Simulation summary

Ti5Sn3O [P6_3/mcm] by LDA -> density of states within about 0.4 eV of the Fermi level 0.730 states/eV per atom
Rb2CdF2Cl2, slab cut parallel to the (100) plane, about 9 Å thick (on the ordered crystal's own axes), with Hg for the outermost Cd by PBEsol -> ionization potential 5.47 eV
Ba2TiRuO6 [I4/mmm], neutral Ba vacancy, 30-atom cell, from the pure elements by PBEsol (remark: doubtful) -> formation energy 6.64 eV
Sr2ZnHg2Al [P-6m2] by PET-MAD-S 1.6 (machine-learned potential) -> shear modulus (Hill average) 19.01 GPa, Young's modulus (Hill average) 48.81 GPa, elastic constant C11 82.43 GPa, elastic constant C12 31.99 GPa, elastic constant C13 29.66 GPa, elastic constant C33 33.44 GPa
Sc6IrAg5 [Cmmm], (010) surface, 21.4 Å film by r2SCAN -> mean distance to the nearest neighbour 2.836 Å, distance between the film's outermost nuclei 19.11 Å, shortest distance between two atoms 2.705 Å
YRhAu2 [I4/mmm], Au_Rh[0] center, 36-atom cell, from the pure elements by PBEsol -> formation energy -0.48 eV
RbCdInI5Br [P1] by HSE06 -> computed band gap 2.78 eV
GaPO2S2 [P1], I substituting for S (site 1 of 2), 1 in 12 by optB86b-vdW (remark: doubtful: it includes the strain energy of another functional's geometry) -> substitution energy 1.82 eV
ZnAl2SiAs4 [I-42m] by rVV10 -> volume 23.2 Å³/atom
Ta2Co2AlSb [I-42d], (110) surface, 10.2 Å film by optPBE-vdW (remark: doubtful: it includes the strain energy of another functional's geometry) -> surface energy 2.35 J/m2
RbTlS [R3m], neutral H interstitial, 36-atom cell by AM05 (remark: doubtful: the moment doesn't fit the electron count, so bands are partly filled on this k-mesh) -> computed widest gap near the Fermi level 1.409 eV, computed gap between filled and empty levels 0.000 eV
BaSrSeTe(11-20) [R3m], 11.6 Å film by r2SCAN -> electron affinity 2.23 eV
In5Ga3Se5S3 [P3m1], Sb_S center (site 1 of 3), 1 in 9 by optPBE-vdW (remark: doubtful: it includes the strain energy of another functional's geometry) -> substitution energy 1.51 eV
Pt5NiGeSi2 [Amm2] by BEEF-vdW -> density of states within about 0.2 eV of the Fermi level 0.235 states/eV per atom
Y6C2PS3(010) [C2/m], 5.6 Å film by MACE-MPA-0 (machine-learned potential) -> surface energy 1.64 J/m2
HfTiCu3 [P4/nmm] by mBEEF -> density of states within about 0.2 eV of the Fermi level 0.479 states/eV per atom
Cd3Zn5S5Se3 [Pm], Bi_Se center (next to 3 Cd and 1 Zn), 1 in 6 by HSE06 (remark: doubtful) -> computed widest gap near the Fermi level 0.340 eV, net spin moment of the cell 0.000 μB, largest spin moment on one atom 0.000 μB
Ir2Zn2B [P4/mbm], V_Ir[0] center, 40-atom cell by HSE06 -> density of states within about 0.4 eV of the Fermi level 0.235 states/eV per atom
TaNb7 [I4/mmm], V_Nb[0] center (site 1 of 3), 32-atom cell, Ta-rich by GAM (remark: doubtful: it includes the strain energy of another functional's geometry) -> formation energy 4.66 eV
MgAgAs-type TmAuSn(110), 4.7 Å film by MACE-MPA-0 (machine-learned potential) -> surface energy 1.01 J/m2
Pt2Co4Ni3IrAl10 [Cm] by PBEsol -> volume 12.3 Å³/atom
CaPdZnGa(11-20) [R3m], 6.5 Å film by SevenNet-0 (machine-learned potential) -> surface energy 0.79 J/m2
HfTiMo2N4 [C2/m], Hf_Ti[0] center, 32-atom cell, from the pure elements by PBEsol (remark: doubtful: it relaxed to a cell whose proportions differ from the given one's by over 8%) -> formation energy 0.71 eV
LiCl, slab cut parallel to the (110) plane, about 12 Å thick by PBEsol -> computed band gap 3.94 eV